Computed values

r²SCAN+rVV10 predicts that tetrakis(dimethylamido)hafnium adsorbed on a full inhibitor layer of butanethiol (bound by BuSH → C4H9S* + ½ H2; 5.4 per nm²) on clean Pt(111) (cell footprint 1.67 nm²) (remark: not checked against measurements) has an adsorption energy of the intact molecule, negative when bound of -0.62 eV.
optB88-vdW//r²SCAN+rVV10 predicts that bis(2,4-dimethylpentadienyl)ruthenium adsorbed on a full inhibitor layer of acetic acid (bound by AcOH → C2H3O2* + ½ H2; 7.6 per nm²), less one molecule per cell, on clean Ru(0001) (cell footprint 1.57 nm²) (remark: not checked against measurements) has an adsorption energy of the intact molecule, negative when bound of -0.75 eV.
optB88-vdW//r²SCAN+rVV10 gives (cyclopentadienyl)tris(dimethylamido)hafnium adsorbed on a full inhibitor layer of 1,2,4-triazole (bound by triazole → C2H2N3* + ½ H2; 5.4 per nm²) on clean Cu(111) (cell footprint 1.48 nm²) (remark: not checked against measurements) an adsorption energy of the intact molecule, negative when bound of -1.56 eV.
HSE06-D3(BJ)//r²SCAN+rVV10 predicts that tetrakis(dimethylamido)hafnium adsorbed on a full inhibitor layer of tris(dimethylamino)(methyl)silane (bound by SiMe(NMe2)3 + H* → SiC5H15N2* + C2H7N; 1.4 per nm²) on a-SiO2 slab with 4.1 surface OH per nm² (cell footprint 1.45 nm²) (remark: not checked against measurements; one patch of a glass that a learned potential made; the slab has a lower form) has an adsorption energy of the intact molecule, negative when bound of -0.99 eV.
rev-vdW-DF2//r²SCAN+rVV10 gives H2O adsorbed on a full inhibitor layer of butanal (bound by butanal → C4H7O* + ½ H2; 5.9 per nm²) on clean Mo(110) (cell footprint 1.54 nm²) (remark: r2SCAN+rVV10 missed its lab check on layers' densities and losses; the reference surface relaxed to a lower form) an adsorption energy of the intact molecule, negative when bound of -0.07 eV.
optB88-vdW//r²SCAN+rVV10 gives W(CO)6 adsorbed on a full inhibitor layer of (dimethylamino)trimethylsilane (bound by SiMe3(NMe2) + H* → SiC3H9* + C2H7N; 2.7 per nm²) on a-Al2O3 slab with 7.2 surface OH per nm² (cell footprint 1.11 nm²) (remark: not checked against measurements; one patch of a glass that a learned potential made; the slab has a lower form) an adsorption energy of the intact molecule, negative when bound of -0.83 eV.
optB88-vdW//r²SCAN+rVV10 gives dimethylbis(methylcyclopentadienyl)hafnium adsorbed on a full inhibitor layer of aniline (bound by aniline → C6H6N* + ½ H2; 2.0 per nm²) on clean W(110) (cell footprint 1.48 nm²) (remark: not checked against measurements) an adsorption energy of the intact molecule, negative when bound of -1.17 eV.
optB88-vdW//r²SCAN+rVV10 gives tetrakis(dimethylamido)hafnium adsorbed on a full inhibitor layer of butanethiol (bound by BuSH + OH* → C4H9S* + H2O; 3.1 per nm²), less one molecule per cell, on a-Ta2O5 slab with 4.7 surface OH per nm² (cell footprint 1.27 nm²) (remark: not checked against measurements; one patch of a glass that a learned potential made; the slab has a lower form) an adsorption energy of the intact molecule, negative when bound of -1.79 eV.
optB88-vdW//r²SCAN+rVV10 predicts that (cyclopentadienyl)tris(dimethylamido)hafnium adsorbed on a full inhibitor layer of acetylacetone (enol) (bound by Hacac + OH* → C5H7O2* + H2O; 3.3 per nm²) on amorphous HfO2 with 6.7 OH per nm² (1.19 nm² cell) (remark: not checked against measurements; one patch of a glass that a learned potential made) has an adsorption energy of the intact molecule, negative when bound of -0.99 eV.
rev-vdW-DF2//r²SCAN+rVV10 gives (tert-butyl)(dimethylamino)dimethylsilane adsorbed on a-Si3N4 slab terminated by NH2 (4.3 nm⁻²) and NH (4.3 nm⁻²) (cell footprint 1.16 nm²) (remark: not checked against measurements; one patch of a glass that a learned potential made; the slab has a lower form) an adsorption energy of the intact molecule, negative when bound of -0.63 eV.
rev-vdW-DF2//r²SCAN+rVV10 gives RuO4 adsorbed on a full inhibitor layer of thiophene (bound by thiophene → C4H3S* + ½ H2; 3.9 per nm²) on clean TiN(100) surface (cell footprint 1.78 nm²) (remark: not checked against measurements; its electronic state is in doubt) an adsorption energy of the intact molecule, negative when bound of -3.28 eV.
ωB97M-V//r²SCAN+rVV10 gives tricarbonyl(trimethylenemethane)ruthenium adsorbed on 4H-SiC(0001), with one OH on each top Si atom (0.98 nm² cell) (remark: not checked against measurements; on the hexagonally stacked one of this polytype's two terraces) an adsorption energy of the intact molecule, negative when bound of -0.53 eV.